Formula & Symmetry & Theory & Result \\
\hline
InAl6P7 & R3m & DFT-PBEsol & lowest zone-center optical phonon frequency (negative if imaginary) 43.29 cm^-1; direction-averaged optical dielectric constant 8.612; direction-averaged n(0) 2.935 \\
Sc2SeS & P63/mmc & PET-OMat-S (machine-learned potential) & lowest zone-center optical phonon frequency (negative if imaginary) 101.0 cm^-1 \\